DFT results

Within DFT (LDA), PbSe2 (I4/mcm, tetragonal) is found to have a lowest zone-centre optic mode frequency (negative when imaginary) of -42.60 cm⁻¹.

Within r²SCAN+D4, GaCuAg2F6 (C2/m, monoclinic) is found to have a lowest zone-centre optic mode frequency (negative when imaginary) of 20.06 cm⁻¹, an ε∞ (isotropic average) of 3.518 and a directionally averaged long-wavelength refractive index of 1.875.

Within PET-OMAD-S (machine-learned potential), NaCsS (P63/mmc, hexagonal) is found to have a lowest zone-centre optic mode frequency (negative when imaginary) of 42.64 cm⁻¹, a lattice thermal conductivity at 300 K, averaged over x, y and z of 0.923 W m-1 K-1, an in-plane (⊥ c) lattice thermal conductivity at 300 K of 1.083 W m-1 K-1, a c-axis lattice thermal conductivity at 300 K of 0.604 W m-1 K-1 and an isotopically pure lattice thermal conductivity κ_pure at 300 K, averaged over x, y and z of 0.924 W m-1 K-1.

Within HISS, SnPbTe2 (R3m, rhombohedral) (-1.2% uniaxial strain along [1-100]) is found to have a lowest zone-centre optic mode frequency (negative when imaginary) of 40.13 cm⁻¹.

Within DFT-PBEsol, PdPt5Ag2 (Immm) is found to have a lowest zone-centre optic mode frequency (negative when imaginary) of 80.12 cm⁻¹.

Within HSE12s, anti-CdCl2-type Y2C (-0.8% biaxial strain in the (0001) plane) is found to have a lowest zone-centre optic mode frequency (negative when imaginary) of 132.8 cm⁻¹.

InYLiCa (F-43m, cubic) (on the lattice of CaLiScIn) was studied in DFT-r2SCAN, where its lowest zone-centre optic mode frequency (negative when imaginary) equals 131.5 cm⁻¹.

Within DFT-PBEsol, CuNb8 (I4/mmm, tetragonal) is found to have a lowest zone-centre optic mode frequency (negative when imaginary) of 110.3 cm⁻¹.

Within EAM (force field), Al5Ag3 (Cmm2, orthorhombic) is found to have a lowest zone-centre optic mode frequency (negative when imaginary) of 73.17 cm⁻¹.

Within PET-OMat-S (machine-learned potential), SrTaN2 (R-3m) (on the lattice of CaTaN2) is found to have a lowest zone-centre optic mode frequency (negative when imaginary) of 135.6 cm⁻¹.

Within HSEsol, Pd2B (Pnnm) (+2% uniaxial strain along [001], other dimensions held) is found to have a lowest zone-centre optic mode frequency (negative when imaginary) of 97.55 cm⁻¹.

Within PET-MAD-S 1.6 (machine-learned potential), Al3AuAg2Zr3 (P-62m, hexagonal) is found to have a lowest zone-centre optic mode frequency (negative when imaginary) of 78.97 cm⁻¹.